wurtzite aluminium nitride [P63mc], (Ca_Al + H_i) complex, charge -1, spin 1/2, about Cs symmetry, nucleus: Al with 4 N at 1.82 to 1.91 Å, 3.91 Å from the atom with the most spin, mean of 2 alike by r2SCAN on HSE06 geometries (remark: this charge is never the stable one; the isotropic part lacks core polarization) => isotropic component of the aluminum-27 hyperfine interaction 40.8 MHz, axial part b of the aluminum-27 hyperfine interaction (A∥ = A_iso + 2b) 4.08 MHz